We ran r2SCAN+U on the (102) surface of Cu2Y2O5 (Pna21, no. 33) (remark: may be polar) and found that its surface energy is 1.2 J/m².

When AlGaZnTe4 (I-4, no. 82) is calculated with r2SCAN, the bulk modulus is 35 GPa.

We ran r2SCAN on a fluorine interstitial in HfYN2 (R-3m, no. 166) and found that its binding energy of one added F atom is 1.85 eV, its volume that one added F atom takes up is 11.3 Å³ and its change of the cell's net moment with one F atom added is 0.00 μB.

We ran r2SCAN on the (0001) surface of GaV3C2 (P63/mmc, no. 194) and found that its surface energy is 2.4 J/m².

When AuSmSb2 (P4/nmm, no. 129) is calculated with r2SCAN+rVV10, the density is 10.02 g/cm³, the energy above competing phases is 41 meV/atom and the states at Fermi level is 0.30 per eV per atom.

We ran r2SCAN on NbLaNaKO5 (P4/nmm, no. 129) and found that its density is 4.47 g/cm³, its energy above competing phases is -23 meV/atom and its cohesive energy is 5.87 eV/atom.

We ran r2SCAN on the (31-1) surface of GdBO3 (C2/c, no. 15) and found that its surface energy is 0.9 J/m².

When TaY3O4Br6 (P63/m, no. 176) (ISPIN = 1) is calculated with r2SCAN+rVV10, the density is 5.39 g/cm³ and the cohesive energy is 5.70 eV/atom.

When Zn3P2S8 (I-4m2, no. 119) is calculated with r2SCAN, the density is 2.90 g/cm³, the energy above competing phases is 115 meV/atom and the cohesive energy is 3.15 eV/atom.

When Mg2CaSi2 (P4/mmm, no. 123) is calculated with r2SCAN, the volume is 21 Å³ per atom.

When Al3Ca3N5 (P-1, no. 2) is calculated with r2SCAN+rVV10, the density is 3.13 g/cm³, the energy above competing phases is -4 meV/atom and the cohesive energy is 5.25 eV/atom.

We ran r2SCAN on Zr26YO54 (Fm-3m, no. 225) and found that its magnetic moment is 0.0 μB per atom.

We ran r2SCAN+rVV10 on Sn3Au8 (C2/m, no. 12) (remark: with most of the surface rearranged) and found that its elongation of the equilibrium shape is 1.11, its flatness of the equilibrium shape is 1.12, its share of the equilibrium shape on its main form of face is 20 %, its mean surface energy of the equilibrium shape is 0.808 J/m², its formation energy of a 5 nm particle is 0.109 eV per atom and its sphericity of the equilibrium shape is 0.94.

When MgCu2SiSe4 (Pmn21, no. 31) is calculated with derived from a search for surface states (r2SCAN+rVV10), the share of the crystal's semilocal gap that the face keeps is 100 %.

When AlFe2CrB4 (Pmmm, no. 47) is calculated with r2SCAN (remark: the magnetic order is undecided), the magnetic moment is 0.0 μB per atom.

We ran r2SCAN on the (112) surface of Sc11Ge10 (I4/mmm, no. 139) and found that its surface energy is 1.3 J/m².

Measurements on BiO2 (C2/c) find an optical gap of 2.0 eV (monoclinic, powder, UV-Vis diffuse reflectance). When BiO2 (C2/c) (against: InP) is calculated with G₀W₀@r2SCAN, the calculated band gap by G0W0 is 2.15 eV.

We ran r2SCAN on Sn5Co3Ge (C2/m, no. 12) and found that its formation energy is 0.1 eV per atom.

We ran r2SCAN on the (11-23) surface of ZnRh3Ca2 (R-3m, no. 166) and found that its surface energy is 1.4 J/m².

Measurements on IrZr2 (I4/mcm) find a band gap of 0 eV (a metal, no gap). We ran r2SCAN on IrZr2 (I4/mcm, no. 140) and found that its calculated band gap is 0.0 eV.

We ran r2SCAN+rVV10 on OsTh2Ge (P21/m, no. 11) and found that its shear modulus is 34 GPa and its Young's modulus is 91 GPa.

When the (310) surface of La3PbI3 (I4132, no. 214) is calculated with r2SCAN, the work function is 2.9 eV.

When a sulfur interstitial in Sn2Ni9Nb (P4/mmm, no. 123) is calculated with r2SCAN, the binding energy of one added S atom is -0.99 eV, the volume that one added S atom takes up is 18.0 Å³ and the change of the cell's net moment with one S atom added is 0.00 μB.

We ran RPBE on the (110) surface of AlCu5Pd4 (P4/mmm, no. 123) and found that its adsorption energy of CO by RPBE is -0.99 eV.

When HfAsS (Immm, no. 71) is calculated with r2SCAN, the calculated band gap is 0.0 eV.

As measured, As2Te2Se (amorphous) has an optical gap of 1.2 eV (absorption gap extrapolated to 0 K). We ran HSE06 on As2Te2Se (R-3m, no. 166) and found that its calculated least direct gap is 0.90 eV and its calculated band gap with spin-orbit coupling is 0.63 eV.

We ran r2SCAN+rVV10 on the (100) surface of AlLiF4 (P21/c, no. 14) and found that its semilocal ionisation energy is 7.43 eV and its semilocal electron affinity is -1.37 eV.

We ran r2SCAN on Al4Sb3As (P-43m) and found that its electronic permittivity by r2SCAN is 9.79.

We ran r2SCAN+rVV10 on InZnPd (Pnma, no. 62) and found that its shear modulus is 43 GPa and its Young's modulus is 116 GPa.

We ran HSE06 with spin-orbit coupling on PbAgSbTe3 (P3m1, no. 156) and found that its excess of the least direct gap over the band gap by HSE06 with spin-orbit coupling is 0.30 eV and its narrowing of HSE06's band gap by spin-orbit coupling is 0.31 eV.

When ScTa5C5 (Cm) is calculated with r2SCAN, the density is 12.53 g/cm³, the energy above competing phases is -20 meV/atom, the cohesive energy is 8.24 eV/atom and the states at Fermi level is 0.15 per eV per atom.

When ZnBa3O4 (R-3c, no. 167) is calculated with the study of doping limits (r2SCAN, against HSE06's band edges), the p-type doping limit above the valence-band top is 0.52 eV.